{"compound": "La4Ir2Cu", "space_group": "C2/m", "method": "DFT (r2SCAN)", "interband ε2 (0.5 eV)": 67, "interband ε2 (0.75 eV)": 45, "interband ε2 (1 eV)": 34, "interband ε2 (1.25 eV)": 26, "interband ε2 (1.5 eV)": 19, "interband ε2 (2 eV)": 13}